wurtzite AlN, defect pair of substitutional Ge on the Al site and substitutional Mg on the Al site, charge -1, spin 1/2, about C1 symmetry, nucleus: Al with 4 N at 1.83 to 1.91 Å, 3.21 Å from the atom with the most spin by r2SCAN on HSE06 geometries (remark: this charge is never the stable one) → ²⁷Al CQ -4.61 MHz, Voronoi spin population of the atom 0.010 electrons
α-Al2O3 (space group R-3c), La on Al's site next to interstitial O, charge -1, spin 1/2, about C1 symmetry, nucleus: Al with 7 O at 1.84 to 2.12 Å, 1.85 Å from the atom with the most spin by HSE06 (remark: this charge is never the stable one) → ²⁷Al CQ 3.24 MHz, η 0.08, Voronoi spin population of the atom -0.007 electrons, local s-channel spin population (PAW-sphere projection) -0.003 electrons, integrated p spin density inside the atomic PAW sphere -0.003 electrons